Computed values

3C-SiC (space group F-43m) with 1.56% of the C atoms replaced by Mg (7.6×10²⁰ cm⁻³), periodic array of neutral dopants, at the undoped r2SCAN lattice, a competing form, site symmetry 3m by r2SCAN meta-GGA (remark: not checked against measurements) -> relative energy ΔE with respect to the lowest-energy configuration of site symmetry 3m 0.08 eV, average bond length around Mg 2.369 Å, minimum nearest-neighbour distance of Mg 2.239 Å, longest bond length around Mg 2.413 Å, Mg off-center displacement 0.69 Å, M_tot per dopant 1.99 μB